formula & symmetry & case & method & remark & result \\
\hline
antipolar orthorhombic (Pbca) ZrO2 doped with 3.12 cat.% Ba, charge-compensated by oxygen vacancies on 1.56% of the O sites & - & Zr31BaO63 SQS supercell, one configuration, matched to the polar phase's (001) plane at -3% biaxial strain, own lowest-energy orientation & r2SCAN+rVV10 & - & effective coordination number of barium 7.0; mean bond length of barium atoms 2.614 angstrom; effective coordination number of zirconium 6.7; mean bond length of zirconium atoms 2.139 angstrom; effective coordination number of oxygen 3.3; mean bond length of oxygen atoms 2.138 angstrom \\
gaseous TaHCl⁻ & - & triplet, anion of: chlorohydridotantalum & ωB97M-V//ωB97X-D3(BJ) & the singlet is spin-contaminated, so the true gap is probably about twice this; a ground state's spin is unsure & singlet–triplet splitting ΔE_ST (singlet minus triplet, no ZPE) 0.32 eV \\
4H-silicon carbide & P6_3mc & B–As defect pair (B_C–As_Si), 4H phase, charge state 0, on the C site coordinated by 4 Si at 1.89 Å and the Si site coordinated by 4 C at 1.89 to 1.90 Å & r2SCAN meta-GGA & such values missed their lab check & initial-state Si 2p core-level shift ΔE_B with respect to the perfect crystal for the atom at 3.9 Å from the defect centre 0.04 eV \\
one Mg atom replacing one Si atom 1.5 Å under the Si-terminated (111) face of CoSi2 & - & - & BEEF-vdW on rescaled rev-vdW-DF2 geometries & the same calculation in rev-vdW-DF2 missed its lab check on pure metals; the thin clean slab is slightly more stable with its upper planes slid; metastable, as the impurity lies lower away from the site & substitutional energy of Mg at the Si site (μ_Mg and μ_Si from the pure solids) 1.34 eV; seg. energy (ref. like site at depth 6.1 Å, negative favors this site) 0.13 eV \\
unsupported 4-cation-layer slab model of the rutile (P42/mnm) TiO2 (110) surface & - & 2×1 supercell, 2 HF adsorbed on each surface per 38 Å² cell & r2SCAN+rVV10 & not checked against measurements; sensitive to the arrangement of H; the k-mesh can miss a band edge & ionization energy averaged over both surfaces 7.37 eV; electron affinity referenced to the mean vacuum level of the two surfaces 4.98 eV; computed band-gap energy (counting any surface states) 2.39 eV \\
amorphous mixed oxide of indium, gallium and zinc in the atomic proportions 4:2:3 & - & O atom (bonded to 1 In, 1 Ga and 1 Zn; 2.55 Å from the defect) at an O vacancy holding two H (charge +2; as one H on metal and a hydroxyl; the missing O was bonded to 3 In; nearest metals In at 2.0 Å, In at 2.2 Å, In at 2.2 Å, Ga at 3.0 Å and Zn at 3.1 Å) & HSE06 on r2SCAN geometries & such values missed their lab check; a learned potential made the glass; the sign means little, as η is near 1 & ¹⁷O C_Q -5.36 MHz \\
amorphous mixed oxide of indium, gallium and zinc in the atomic proportions 1:3:6 & - & O atom (bonded to 2 In and 2 Zn; 4.00 Å from the defect) at an O vacancy (charge +2; the missing O was bonded to 1 Ga and 3 Zn; nearest metals Zn at 2.2 Å, Ga at 2.5 Å, Zn at 2.6 Å, Zn at 2.7 Å and Zn at 3.4 Å) & HSE06 on r2SCAN geometries & such values missed their lab check; a learned potential made the glass & ¹⁷O C_Q -2.52 MHz \\
clean copper (111) surface & - & RuO4 adsorbed on a full inhibitor layer of pyridine (bound by pyridine → C5H4N* + ½ H2; 4.7 per nm²), less one molecule per cell,, 10 Pa gas pressure, 1.48 nm² cell & transition-state theory on rev-vdW-DF2//r2SCAN+rVV10 & not checked against measurements; with estimated vibrations & base-10 logarithm of the equilibrium fractional coverage of the intact adsorbate at 250 °C, without reactions 0.0 \\
free-standing HfO2 slab (parent phase: polar orthorhombic Pca21, orientation: (010), cation layers: 2) & - & polar c axis, coverage of 2 H2O per 26 Å² on each face & r2SCAN+rVV10 & this method missed its lab check & surface energy γ (mean of both faces, relative to the crystal and free H2O at 0 K) -0.09 J/m2; total-energy change on adsorption per H2O added to the pristine slab (negative if stabilizing) -1.877 eV \\
amorphous Ga2O3 & - & 15 O atoms (those within 4 Å of the defect) at an O vacancy holding one H (charge +1; as H on metal; the missing O was bonded to 3 Ga; nearest metals Ga at 1.9 Å, Ga at 2.2 Å, Ga at 2.3 Å, Ga at 3.3 Å and Ga at 3.7 Å) & r2SCAN meta-GGA & not checked against measurements; a learned potential made the glass; without the cell's charged background, about 0.2 eV higher per unit of positive charge & average initial-state O 1s BE shift vs. the same atoms in the defect-free cell 0.06 eV \\
bare TiN(100) surface & - & reaction Ru(chd)(CO)3 → Ru(chd)(CO)2* + CO* (Ru(chd)(CO)3 = tricarbonyl(1,3-cyclohexadiene)ruthenium) at a full inhibitor layer of butylphosphonic acid (bound by BuPO3H2 → PC4H10O3* + ½ H2; 5.6 per nm²), less one molecule per cell,, 1.78 nm² periodic slab model & rev-vdW-DF2//r2SCAN+rVV10 & not checked against measurements; from a constrained structure, not a true saddle & ΔE_TS (vs. separated reactants) 4.33 eV; ΔE‡ (from the adsorbed state) 4.80 eV; increase in TS energy caused by the inhibitor, relative to the uninhibited surface, each at its best site 4.79 eV \\
4-layer stack of H-MoTe2 in AbA BcB CaC BcB stacking & - & stacking order: bottom → top, anions: uppercase & optB86b-vdW & not checked against measurements & vdW gap d_vdW between layers 1 and 2 from the bottom (atomic plane to atomic plane) 3.444 angstrom; vdW gap d_vdW between layers 2 and 3 from the bottom (atomic plane to atomic plane) 3.447 angstrom; vdW gap d_vdW between layers 3 and 4 from the bottom (atomic plane to atomic plane) 3.445 angstrom \\
amorphous InGaZnO4 & - & O atom (bonded to 1 Ga and 3 Zn at 1.84 to 2.14 Å), defect-free quenched configuration #3 & HSE06 on r2SCAN geometries & such values missed their lab check; a learned potential made the glass & ¹⁷O C_Q -4.06 MHz \\
gaseous ReOCl2⁺ & - & triplet, cation of: dichlorooxorhenium & ωB97X-D3(BJ) & a ground state's spin is unsure & Hirshfeld partial charge on rhenium 0.89 e; Hirshfeld partial charge on oxygen -0.09 e; net charge on each Cl atom from Hirshfeld population analysis 0.10 e; Hirshfeld spin population ρ_spin(Re) 1.74; Hirshfeld spin population ρ_spin(O) -0.08; per-atom Cl Hirshfeld spin population 0.17 \\
wurtzite AlN with B on 8.33% of the cation sites & - & (0001) film at +3% biaxial strain, one quasi-random Al44B4N48 cell & r2SCAN+rVV10 & not checked against measurements & static relative permittivity ε_r normal to c at constant strain 9.05; c-axis static dielectric constant, strain-clamped 10.14 \\
electron-attachment-induced NO loss from gas-phase Co(CO)2(NO) giving Co(CO)2⁻ & - & - & B2GP-PLYP-D3(BJ)//ωB97X-D3(BJ) & not checked against measurements; a ground state's spin is unsure & thermochemical threshold E_th(0 K) 0.98 eV \\
clean ruthenium (0001) surface & - & reaction [C2H5O]* + Hf(MeCp)2Me(OMe) → Me* + [C2H5O]Hf(MeCp)2(OMe) (Hf(MeCp)2Me(OMe) = methoxo(methyl)bis(methylcyclopentadienyl)hafnium) at a full inhibitor layer of ethanol (bound by EtOH → C2H5O* + ½ H2; 5.7 per nm²), 1.57 nm² periodic slab model & r2SCAN+rVV10 & an unconfirmed saddle & length of the reacting Hf–O bond in the transition-state structure 2.88 angstrom; length of the reacting Hf–C bond in the transition-state structure 2.70 angstrom; length of the reacting C–Ru bond in the transition-state structure 2.21 angstrom \\
second TS in the aqueous Si-O bond-breaking reaction between HF and the Si(OSiH3)2(OH)-OSiH3 cluster model of SiO2 & - & 3 further explicit waters, etchant at 1 mol/L, associative path; at this point: H transfer & ωB97M-V/SMD//B3LYP-D4 & - & Wiberg index of the scissile Si–O bond to the leaving group 0.43; IAO charge on the central Si atom 1.91 e; intrinsic atomic orbital (IAO) charge of the departing oxygen -0.92 e \\
Cr on free-standing graphene with an O_4 divacancy (O substituting rim carbons) & - & - & HSE06+rVV10 on r2SCAN+rVV10 geometries & not checked against measurements; may not be converged; assumes that the spin changes freely; leaving the opening costs more & barrier to cross the sheet from its landing position 0.13 eV; ΔE‡ for passage through the sheet from the most stable site 0.72 eV \\
extra K atom in organosilicate low-k glass (SiCOH) with one methyl group bonded to each Si & - & charge state q = +1, arithmetic mean over cells & r2SCAN+rVV10 on r2SCAN geometries & not checked against measurements; the glass is a bond-switching model & migration energy barrier to a distance of 10 Å, referenced to the lowest site 0.59 eV \\
low quartz (silicon dioxide) & - & P atom occupying a Si lattice site (P_Si), μ_tot(q = +1) = 0 μB, μ_tot(q = 0) = 1 μB & DD-r2SCAN & one charge is never the lowest (negative U); such values missed their lab check & structural relaxation energy of the q = +1 state from the atomic positions of the q = 0 state 4.08 eV; Huang–Rhys factor in charge state +1, starting from the geometry of charge state 0 96; effective phonon energy at charge +1, +1/0 configuration coordinate 40 meV; effective phonon energy at charge 0, +1/0 configuration coordinate 43 meV; FWHM at 0 K of the luminescence from hole capture by a centre of charge 0 0.88 eV \\
gas-phase dissociative ionization e⁻ + TiCp(NH2) → TiCp⁺ + NH2 + 2 e⁻ & - & - & CCSD(T)//ωB97X-D3(BJ) & not checked against measurements & thermochemical threshold E_th(0 K) 9.92 eV \\
fcc gold & - & (110)-oriented single crystal, current in the (110) plane at 90° to [1-10], completely diffuse boundary scattering at the surfaces & r2SCAN + a Boltzmann size-effect model & not checked against measurements & line resistivity at 295 K (5 nm CD, aspect ratio 1) 23.2 μΩ-cm; line resistivity at 295 K (10 nm CD, aspect ratio 1) 12.9 μΩ-cm; line resistivity at 295 K (20 nm CD, aspect ratio 1) 7.68 μΩ-cm \\
oxygen vacancy with incorporated nitrogen near the interface between amorphous SiO2 and the amorphous InGaZnO4 beneath it & - & 2.2 Å into the a-InGaZnO4 from interface 1 & HSE06 hybrid DFT & one site in one model; this method missed its lab check & isotropic HFCC (14N) of the atom with the largest spin population, charge state +4 47.0 MHz \\